DFT results

crystal, case, functional, remark, mean reaction energy (from zero up to this coverage) [eV]
"Cl-covered 4H-SiC(11-20) (bare starting surface, 11.2 Cl nm⁻²)", "reaction Cl(g) → Cl(surface), A = 1.07 nm² per surface cell", rev-vdW-DF2//r2SCAN+rVV10, "r2SCAN+rVV10 missed its lab check on metals; a rebuilt layer, which a real surface needn't reach", -3.29
"Ge(100)-(2×1), with one H on each dimer atom, after adsorbing 0.8 O per nm²", "reaction O(g) → O(surface), 1.28 nm² cell", HSE06//r2SCAN+rVV10, r2SCAN+rVV10 missed its lab check on metals, -5.14